Simulation summary

At the r2SCAN+rVV10 level, the etch step (*N)2(*NH)TiF + HF(g) → (*N)2TiF2···*NH2 (HF adding across the Ti-N back bond (to *NH); Ti in place of the reacting Si atom) on β-Si3N4(0001) surface with 6.0 NH2 groups and 6.0 NH groups per nm² (simulation cell of 1.50 nm²) shows a Ti-F distance at the transition state (a bond that the reaction forms) of 3.24 Å, a N-H distance at the transition state (a bond that the reaction forms) of 2.03 Å and a fluorine–hydrogen separation in the transition state for the bond that breaks of 0.95 Å.